Simulation summary

SnTe (Pnma); rev-vdW-DF2; formation energy: -0.28 eV/atom [experiment: SnTe (Fm-3m): formation enthalpy = -60.7 kJ/mol (298 K)]